Simulation summary

Task: estimate the PBEsol result for the Ti termination of the (111) surface of cubic titanium nitride (TiN) (Fm$\bar{3}$m, No. 225) (unreconstructed) (remark: not checked against measurements).
Answer: work function 4.7 eV

Q: What does r²SCAN give for cleavage fracture on a (001) plane decorated with Co_Mo substitutional defects in tetragonal molybdenum silicide (MoSi$_{2}$) (I4/mmm, No. 139) (C11b structure, 2.44 Co per nm² or 1 per 4 primitive cells of the plane, neutral cell, cut between atomic planes 1.33 Å apart, with Si outermost on both sides, with Co on the relaxed surface after cleaving)?
A: The work function (of the face with Co) is 4.8 eV.